We ran rev-vdW-DF2 on Ni(CO)4 adsorbed on Ni/Si-terminated NiSi(111) precovered with 5.2 Cl per nm² (1.16 nm² cell) (remark: an adsorbed state may be short-lived) and found that its adsorbate Ni–C bond length is 1.81 angstrom and its adsorbate C–O bond length is 1.15 angstrom.